First-principles data

HSE06 + SOC predicts that CB electrons in CsAgBr2 (No. 63) has a Seebeck coefficient at 300 K and a carrier concentration of 1e+18 cm⁻³ of -347 μV/K, a Seebeck coefficient at 300 K and a carrier concentration of 1e+19 cm⁻³ of -163 μV/K and a Seebeck coefficient at 300 K and a carrier concentration of 1e+20 cm⁻³ of -46 μV/K.

r2SCAN gives Mg2GeSiN4 (No. 31) a mean phonon frequency ⟨ω⟩ for Mg atoms of 349 1/cm, a mean phonon frequency ⟨ω⟩ for Ge atoms of 276 1/cm, a mean phonon frequency ⟨ω⟩ for Si atoms of 515 1/cm and a mean phonon frequency ⟨ω⟩ for N atoms of 603 1/cm.

r2SCAN predicts that ScFe2Si2 (No. 57) (at 600 K) has a lattice thermal conductivity along the a axis of 6.3 W m-1 K-1, a phonon thermal conductivity along b of 7.0 W m-1 K-1 and a lattice thermal conductivity along the c axis of 9.3 W m-1 K-1.

r2SCAN+U and HSE06 predicts that Mg14NiMnO16 (No. 47) has an ε_∞ of 3.23, an ε_0 − ε_∞ of 7.11, a real part of the refractive index of 1.80, a birefringence of 0.037, a below-bandgap Fresnel reflectance of 0.081 and an electronic polarizability α_e of 30.6 Å³ per formula unit.

r2SCAN predicts that sodalite-type Ca4Al6O12S (No. 217) (at 600 K) has a wavenumber below which modes carry 50% of the heat in a polycrystal with 100 nm grains of 93 1/cm and a wavenumber below which modes carry 90% of the heat in a polycrystal with 100 nm grains of 412 1/cm.

r2SCAN gives YAl7N8 (No. 8) (at 600 K) an ω at 50% κ_ph accumulation of 112 1/cm and an ω at 90% κ_ph accumulation of 414 1/cm.

r2SCAN predicts that BaMnRhO6 (No. 149) has a u_rms,∥c(O, 298 K) of 0.107 Å and a root-mean-square displacement of oxygen perpendicular to the c axis at 298 K of 0.094 Å.

r2SCAN + SOC predicts that holes in Tl2PtCl6 (Fm-3m) has a maximum PF/τ at 300 K of 29 ×10¹⁰ W/(m K² s), a maximum PF/τ at 600 K of 41 ×10¹⁰ W/(m K² s) and a maximum PF/τ at 900 K of 48 ×10¹⁰ W/(m K² s).